Simulation summary

W2MoCrN4 (Cm); PBEsol (remark: doubtful); electronic density of states near the Fermi level (within about 0.2 eV): 0.520 states/eV per atom
CoCuIn2 (#187), at a pressure of 6 GPa; revPBE; electronic density of states near the Fermi level (within about 0.2 eV): 0.655 states/eV per atom; spin polarisation of the electronic states near the Fermi level: -25.67 %; largest single-site spin moment (m_max): 0.818 μ_B
Pb2BiTaO6 (#123); r2SCAN+rVV10; electronic density of states near the Fermi level (within about 0.2 eV): 0.170 states/eV per atom
Sr2NbTiO6 (#123); AM05; electronic density of states near the Fermi level (within about 0.2 eV): 0.188 states/eV per atom
PdPtSi (P-62m), on the lattice of PdNiSi; r2SCAN; electronic density of states near the Fermi level (within about 0.2 eV): 0.148 states/eV per atom
PdNi3SiGe3 (Pm), +3.6% uniaxial strain along [100]; LDA; electronic density of states near the Fermi level (within about 0.2 eV): 0.321 states/eV per atom; uniaxial stress (tension positive): 3.841 GPa
TaAl3 (#65), in the unit cell of TaW3; PBEsol; electronic density of states near the Fermi level (within about 0.2 eV): 0.458 states/eV per atom; ⟨v_F⟩: 6.723 10⁵ m/s; direction-averaged ω_p: 6.460 eV; ⟨ρλ⟩ (orientational average): 9.043 10⁻¹⁶ Ω m²
PbSiGe2 (#156); PBEsol; electronic density of states near the Fermi level (within about 0.2 eV): 0.142 states/eV per atom
TaMoC2 (#123), under uniaxial strain of +2% in the [110] direction; PBEsol; electronic density of states near the Fermi level (within about 0.2 eV): 0.473 states/eV per atom
WSiC2 (P3m1); PBE; electronic density of states near the Fermi level (within about 0.2 eV): 0.351 states/eV per atom
CoNiZnSn (#99), biaxial ε_∥ = -1.2%, (001) plane; PBE; electronic density of states near the Fermi level (within about 0.2 eV): 0.518 states/eV per atom; spin polarisation of the electronic states near the Fermi level: 1.94 %; largest single-site spin moment (m_max): 0.718 μ_B; strain energy: 2.365 meV/atom; half-trace of the in-plane stress tensor (compression negative): -2.025 GPa
TiTa3Ru4 (Cmmm); PBEsol; electronic density of states near the Fermi level (within about 0.2 eV): 0.939 states/eV per atom
Sb2FeAlO6 (#12); PBEsol; electronic density of states near the Fermi level (within about 0.2 eV): 0.298 states/eV per atom; spin polarisation of the electronic states near the Fermi level: -63.22 %
MoReS3Te (#156), under biaxial strain of -1.5% in the (0001) plane, other dimensions fixed; LDA; electronic density of states near the Fermi level (within about 0.2 eV): 0.297 states/eV per atom
ThCr2Si2-type LaNi2As2; PBEsol; electronic density of states near the Fermi level (within about 0.2 eV): 0.417 states/eV per atom
rocksalt LaSb (#225), biaxial ε_∥ = +1%, (001) plane; PBE (remark: doubtful); electronic density of states near the Fermi level (within about 0.2 eV): 0.129 states/eV per atom